HBr-dosed m-ZrO2(-111), initially clean, at an uptake of 0.8 HBr nm⁻², surface unit cell of 1.33 nm² / r²SCAN+rVV10 / ΔE_vac vs. the unmodified surface (referenced to the potential deep in the slab) 0.18 eV
Si0.5Ge0.5(100)-(2×1), with one H on each dimer atom, after replacing 1.6 H per nm² by F, 1.23 nm² cell / r²SCAN+rVV10 (remark: one random arrangement of the alloy; this method missed its lab check on level shifts) / ΔE_vac vs. the unmodified surface (referenced to the potential deep in the slab) 0.35 eV